{"formula": "hydroxylated monoclinic HfO2 (-111) facet with 2.3 terminal OH and 2.3 μ-OH groups per nm²", "case": "C atom (in C9H17HfN2O3; bonded to H, 2 C and Hf; C-C 1.42 to 1.52 Å, C-Hf 2.43 Å; one of 2 alike) of the adsorbed product of the step O-Hf(C5H5)(NMe2)2* + O3 → O-Hf(NMe2)2(C5H5O3)* (earlier: HfCp(NMe2)3 binds at O-H and loses NMe2 as HNMe2), surface coverage 0.76 nm⁻²", "xc": "r2SCAN ΔSCF on r2SCAN+rVV10 geometries", "remark": "not checked against measurements; the product may have lower forms", "initial-state part of the C 1s shift (relative to C bonded to H, 2 C and Hf in gaseous HfCp(NMe2)3) [eV]": -0.12}